Relaxed structures from a DFT study of Y on Al's site next to interstitial N in AlN (P63mc)

They can include metastable forms, forms that only their symmetry keeps from distorting, and reference structures, such as a clean host or a free molecule. Many lattices were held, and may come from another functional. Learned potentials proposed many of the starting structures, and made any amorphous part.

A supercell with the defect (79 Al, 81 N and 1 Y atoms, charge +1, net moment 2 μB), relaxed in HSE06:
161
Lattice="-12.4285 0 0 6.2142 -5.3817 9.9579 -1.5536 13.4542 0" pbc="T T T"
Al -12.422 1.802 0.003
Al -9.334 1.793 0
Al -6.215 1.791 0.003
Al -3.1 1.789 0.007
Al -10.876 4.49 0.014
Al -7.777 4.457 0.005
Al -4.646 4.452 0
Al -1.554 4.482 0.011
Al -12.428 7.17 0.008
Al -3.105 7.166 0.002
Al -10.891 9.858 0.006
Al -1.54 9.857 0.008
Al -12.431 12.556 0.004
Al -9.332 12.579 0.006
Al -3.095 12.576 0.01
N -6.209 6.846 1.798
N -8.03 10.036 1.802
N -4.414 10.023 1.812
N -10.88 -0.886 1.899
N -4.661 -0.906 1.901
N -7.816 -0.832 1.893
N -1.505 -0.838 1.898
N -9.351 1.794 1.895
N -6.215 1.776 1.899
N -3.09 1.77 1.904
N 0.015 1.82 1.901
N -7.798 4.402 1.901
N -4.625 4.395 1.893
N -10.877 4.498 1.91
N -1.55 4.483 1.911
N -9.301 7.182 1.912
N -3.121 7.175 1.915
N 0.001 7.168 1.911
N -10.929 9.874 1.9
N -1.508 9.868 1.9
Y -6.227 8.96 2.2
Al -10.885 0.898 2.497
Al -7.793 0.934 2.486
Al -4.656 0.899 2.486
Al -1.521 0.926 2.497
Al -3.077 3.549 2.497
Al -9.355 3.564 2.495
Al -6.21 3.561 2.482
Al 0.007 3.602 2.502
Al -7.788 6.174 2.474
Al -4.63 6.164 2.482
Al -10.871 6.281 2.5
Al -1.552 6.271 2.499
Al -9.396 8.996 2.474
Al -3.039 8.986 2.481
Al -0.003 8.96 2.494
Al -10.887 11.673 2.479
Al -7.834 11.749 2.479
Al -4.599 11.743 2.477
Al -1.543 11.664 2.481
N -9.323 -1.79 4.388
N 0.007 -1.799 4.387
N -6.272 -1.665 4.385
N -3.054 -1.684 4.382
N -7.792 0.944 4.386
N -4.656 0.915 4.386
N -1.516 0.928 4.4
N 1.543 0.895 4.403
N -3.06 3.545 4.398
N -9.358 3.575 4.398
N -6.213 3.572 4.391
N 0.01 3.604 4.406
N -4.594 6.134 4.387
N -7.79 6.201 4.386
N -1.551 6.278 4.403
N 1.566 6.288 4.403
N -5.922 8.406 4.419
N -9.317 8.984 4.385
N -3.095 8.983 4.391
N 0.003 8.961 4.39
N -6.27 9.607 4.498
Al -4.661 -0.862 4.98
Al 1.551 -0.899 4.978
Al -7.818 -0.819 4.986
Al -1.5 -0.841 4.983
Al -9.344 1.796 4.985
Al -6.218 1.785 4.981
Al -3.088 1.771 4.981
Al 0.015 1.821 5.005
Al -7.8 4.409 4.979
Al -4.613 4.378 4.984
Al -1.541 4.481 4.999
Al 1.547 4.495 5.003
Al -9.303 7.175 4.983
Al -3.117 7.161 4.977
Al 0.004 7.174 4.978
Al -1.523 9.867 4.983
Al 1.527 9.871 4.979
Al -6.18 6.746 5.099
Al -7.999 10.089 5.07
Al -4.456 10.06 5.06
N -6.234 -3.57 6.903
N -3.096 -3.576 6.894
N 0.001 -3.592 6.879
N 3.11 -3.591 6.874
N -7.774 -0.89 6.884
N -4.661 -0.898 6.879
N -1.546 -0.904 6.877
N 1.555 -0.91 6.873
N -6.216 1.783 6.881
N -3.108 1.778 6.874
N 0.005 1.803 6.921
N 3.108 1.787 6.876
N -7.766 4.472 6.874
N -4.66 4.464 6.879
N -1.546 4.48 6.916
N 1.548 4.485 6.918
N -6.214 7.124 6.918
N -9.307 7.179 6.877
N -3.12 7.177 6.873
N 0.002 7.184 6.87
Al -1.553 6.297 7.449
Al -6.216 -1.765 7.5
Al -3.109 -1.774 7.492
Al 0.004 -1.798 7.474
Al 3.109 -1.797 7.473
Al -7.77 0.9 7.482
Al -4.662 0.896 7.476
Al -1.561 0.887 7.462
Al 1.569 0.88 7.458
Al -6.215 3.573 7.473
Al -3.112 3.566 7.461
Al 0.002 3.589 7.531
Al 3.114 3.572 7.463
Al -7.789 6.254 7.503
Al -4.636 6.251 7.503
Al 1.555 6.299 7.455
Al -6.217 8.961 7.459
Al -3.098 8.964 7.483
Al 0.002 8.972 7.473
Al 3.096 8.965 7.49
N -1.584 0.864 9.345
N 1.588 0.861 9.342
N -3.138 3.57 9.345
N 3.135 3.57 9.347
N -1.562 6.324 9.335
N 1.563 6.321 9.341
N -4.666 -4.491 9.351
N -1.561 -4.472 9.368
N 1.557 -4.477 9.37
N 4.669 -4.477 9.372
N -6.211 -1.785 9.382
N -3.121 -1.797 9.374
N 0 -1.799 9.37
N 3.122 -1.808 9.366
N -4.663 0.896 9.376
N 4.664 0.893 9.381
N -6.216 3.578 9.366
N -7.773 6.269 9.385
N -4.657 6.272 9.385
N -0.002 3.585 9.516
Al 0.004 1.669 9.898
Al -1.65 4.548 9.896
Al 1.645 4.543 9.903
Al -3.108 1.787 9.956
Al 0 7.185 9.95
